Calculations on Co$_{3}$Ni$_{3}$CuSi$_{14}$ (cobalt nickel copper silicide) [R3] with r2SCAN yield a net magnetization of 0.0 μB per atom.
Calculations on Li$_{2}$MgB$_{2}$ (lithium magnesium boride) [R$\bar{3}$m] with r²SCAN+rVV10 yield a net magnetization of 0.0 μB per atom.
With r²SCAN+U, we obtain for MgNi$_{4}$O$_{8}$ (magnesium nickel oxide) [R$\bar{3}$m] a net magnetization of 0.0 μB per atom.
Calculations on La5Co3NbO13 [P21] with r²SCAN+U (remark: the magnetic order is undecided) yield a net magnetization of 0.0 μB per atom.
Calculations on LiAu$_{2}$Sn intermetallic [Fm$\bar{3}$m] with r2SCAN yield a net magnetization of 0.0 μB per atom.
Calculations on Ca2BiNbO6 [P21/c] with r2SCAN yield a net magnetization of 0.0 μB per atom.
Calculations on MnFe$_{2}$TiO$_{6}$ (manganese iron titanium oxide) [R3] with r²SCANh yield a net magnetization of 0.5 μB per atom.
Calculations on Ag1 B1 Be2 Te4 [I$\bar{4}$2m] with r2SCAN yield a net magnetization of 0.0 μB per atom.
With r2SCAN, we obtain for Ta4V5Cr3 [P-6m2] a net magnetization of 0.0 μB per atom.
Calculations on ZnGa$_{5}$P$_{6}$ (zinc gallium phosphide) [Cm] with PBEsol yield a net magnetization of 0.0 μB per atom.
Calculations on ordered Hf$_{0.25}$Ti$_{0.75}$P [P3m1] with r2SCAN yield a net magnetization of 0.0 μB per atom.
With r²SCAN+rVV10, we obtain for Al1 As4 Ga1 Hg1 Si1 [Pc] a net magnetization of 0.0 μB per atom.